AuZn13 (space group C2/m) was studied in DFT-r2SCAN, where its average Bader volume per Au atom equals 20.4 Å³ and its average Bader volume per Zn atom equals 14.3 Å³.
Ti8FeNi3 (space group P4/mmm) was studied in DFT-r2SCAN, where its average Bader volume per Ti atom equals 12.4 Å³, its average Bader volume per Fe atom equals 17.7 Å³ and its average Bader volume per Ni atom equals 17.7 Å³.
Within DFT-r2SCAN, MgZrIr (space group Pnma) is found to have an average Bader volume per Mg atom of 6.0 Å³, an average Bader volume per Zr atom of 14.6 Å³ and an average Bader volume per Ir atom of 33.7 Å³.
Within DFT-r2SCAN, Ba3Ge6O12N2 (space group P-3) is found to have an average Bader volume per Ba atom of 25.3 Å³, an average Bader volume per Ge atom of 8.0 Å³, an average Bader volume per O atom of 16.3 Å³ and an average Bader volume per N atom of 14.0 Å³.
BaMnSbF (space group P4/nmm) was studied in r2SCAN+rVV10, where its average Bader volume per Ba atom equals 25.5 Å³, its average Bader volume per Mn atom equals 16.3 Å³, its average Bader volume per Sb atom equals 39.9 Å³ and its average Bader volume per F atom equals 15.1 Å³.
Within DFT-r2SCAN, Ta₂Ru₅SnB₂ (space group P4/mbm) is found to have an average Bader volume per Ta atom of 13.4 Å³, an average Bader volume per Ru atom of 15.5 Å³, an average Bader volume per Sn atom of 14.4 Å³ and an average Bader volume per B atom of 7.2 Å³.
Sm₂Cu₂In (space group P4/mbm) was studied in DFT-r2SCAN, where its average Bader volume per Sm atom equals 19.9 Å³, its average Bader volume per Cu atom equals 20.5 Å³ and its average Bader volume per In atom equals 29.4 Å³.
Y₆ZnTe₃Se₂ (space group C2/m) was studied in r2SCAN+rVV10, where its average Bader volume per Y atom equals 16.9 Å³, its average Bader volume per Zn atom equals 34.0 Å³, its average Bader volume per Te atom equals 39.9 Å³ and its average Bader volume per Se atom equals 32.5 Å³.